{"formula": "Si vacancy with added H near the interface of Si3N4 on Si(001)", "case": "at a depth of 1.2 Å in the Si from interface 1", "xc": "r2SCAN", "remark": "one site in one model; one charge is only metastable; includes a wider rearrangement of the stack; the same calculation in HSE06 missed its lab check", "transition level above valence band of Si (-1/-2) [eV]": 3.54, "transition level above valence band of Si (-1/-3) [eV]": 2.83}
{"formula": "rutile SnO2", "case": "Sb(Sn)-Zn(Sn) complex, charge +1, spin 1, about C1 symmetry, nucleus: Sn with 6 O at 2.02 to 2.17 Å, 4.92 Å from the atom with the most spin", "xc": "DD-PBE0 on HSE06 geometries", "remark": "the isotropic part lacks core polarization", "isotropic ¹¹⁹Sn hyperfine coupling a [MHz]": 76.0, "axial ¹¹⁹Sn hyperfine coupling b (A∥ = a + 2b) [MHz]": 3.13}
{"formula": "hexagonal Os", "sg": "P63/mmc", "case": "Re solute", "xc": "r2SCAN", "remark": "this method missed its lab check on differences between solutes", "equilibrium activation energy of diffusion by vacancies, from its most stable site [eV]": 6.53}
{"formula": "hexagonal Ru", "sg": "P63/mmc", "case": "isolated 1.17 nm thick (10-10) slab, 10 atomic layers thick, both surfaces Ru-terminated and cut 0.78 Å above the subsurface layer, top surface covered by an ordered H overlayer of 8.7 atoms nm⁻²", "xc": "RPBE on rescaled r²SCAN geometries", "remark": "not checked against measurements", "adsorption energy per H atom (against ½ H2, negative if bound, without zero-point energy) [eV]": -0.45}
{"formula": "Al2O3-covered, cation-terminated In0.5Ga0.5As(001)", "case": "O atom (bonded to 1 Si at 1.70 Å, 1 Al at 1.88 Å and 1 In at 2.36 Å; bonded to the added Si; 0.4 Å into the amorphous Al2O3 from the interface) at a Ga dangling bond (backed by two As and one O) with Si in place of the Ga (charge 0; 0.2 Å into the In0.5Ga0.5As from the interface) in a stack", "xc": "r²SCAN ΔSCF on HSE06 geometries", "remark": "atoms' shifts narrowly missed their lab check; one small model of the interface; the alloy is an ordered stand-in", "core-level O 1s binding-energy shift (relative to the mean line inside the amorphous Al2O3 without the defect) [eV]": -0.20}
{"formula": "SiH3SiH2SiH2 adsorbed on Si-terminated C54-TiSi2(111) precovered with 15.4 F per nm²", "case": "1.36 nm² cell", "xc": "rev-vdW-DF2", "remark": "the surface itself rearranges; the layer rearranges into a lower form than its reference; the layer has a lower arrangement that the search missed; may include a further rebuilding of the surface", "net Bader charge on the adsorbate [e]": 0.28, "work function change on adsorption [eV]": -0.33, "highest harmonic wavenumber of the adsorbate [cm-1]": 2182}
{"formula": "amorphous Nb2O5", "case": "reaction Nb-O + NH3 → Nb-NH2 + H-O of one molecule with one Nb-O bond, at one 2.05 Å bond picked as typical, with the attacked Nb bonded to 7 O, and the leaving O to 2 Nb at an angle of 110° to the bond", "xc": "PBE0-D3(BJ) on r²SCAN+rVV10 geometries", "remark": "a learned potential made the glass", "calculated gap of the cell at Γ (before the molecule comes) [eV]": 4.86, "calculated gap of the cell at Γ (with the molecule beside it, before it reacts) [eV]": 4.91}
{"formula": "4H-SiC", "sg": "P63mc", "case": "Ga on Si's site next to Ga on Si's site, 4H polytype, charge -1, spin 1/2, on the hexagonal site of Si and the hexagonal site of Si, about Cs symmetry, nucleus: Si with 4 C at 1.83 to 1.89 Å, 1.83 Å from the atom with the most spin", "xc": "HSE06", "remark": "the isotropic part lacks core polarization", "isotropic ²⁹Si hyperfine coupling a [MHz]": 19.8, "axial ²⁹Si hyperfine coupling b (A∥ = a + 2b) [MHz]": -0.22}
{"formula": "gaseous WO2(NEtMe)2", "case": "name: bis(ethylmethylamido)dioxotungsten", "xc": "binary-encounter-Bethe (BEB) theory on G0W0 levels//ωB97X-D3(BJ)", "remark": "not checked against measurements", "peak total electron-impact ionization cross section [Å²]": 30.2, "electron energy at the peak of the ionization cross section [eV]": 78}
{"formula": "N substituting for O at the (011) twin boundary in monoclinic HfO2", "case": "most stable site, charge -1, one solute atom per 1.13 nm²", "xc": "r2SCAN", "remark": "no finite-size charge correction; the two grains differ in potential", "shortest N-Hf distance from the solute [Å]": 2.08, "shortest N-O distance from the solute [Å]": 2.63, "Bader charge of the N solute [e]": -1.76, "Voronoi volume of the N solute [Å³]": 12.0}
{"formula": "bare Ir(111)", "case": "band of the skeletal bend at C bonded to three C (mixed with the skeletal bend at CH bonded to two C and Ir; skeletal bend at CH bonded to two C and Pt; one mode per cell) at the reacting site after the step Pt(MeCp)Me3 → Pt(MeCp)Me2* + Me*, 1.0 nm² cell", "xc": "r²SCAN+rVV10", "remark": "not checked against measurements; other bonds also changed, which the equation doesn't show; the product may have lower forms", "infrared intensity (per cell, field normal to the surface) [km/mol]": 0.6}
{"formula": "reaction Rh(C2H4)2(Cp)* → Rh(C2H4)2* + (Cp)* on Rh(111) precovered with 3.8 NH per nm²", "case": "1.57 nm² surface supercell", "xc": "RPBE//rev-vdW-DF2", "remark": "any barrier to entering the layer is left out; only an estimate, as no saddle converged", "energy of the transition state relative to the gas-phase reactant [eV]": 1.85}